First-principles data

HfMoGe (210) (space group Pnma) by BEEF-vdW, on RPBE's structures => CO adsorption energy (BEEF-vdW) -1.99 eV
Na2SrMnV2O8 (space group P21/c), interstitial Ne by r2SCAN+U => binding energy Eb of one inserted Ne atom -1.08 eV, relaxation volume Ω_rel of an interstitial neon atom 9.9 Å³, net cell magnetic moment change ΔM for one added Ne atom 0.00 μB
NbMnIr (space group Imma) by r²SCAN => E_form -0.43 eV atom⁻¹
CoS2 (space group Pa-3), (210) surface by r²SCAN => surface formation energy 0.90 J/m2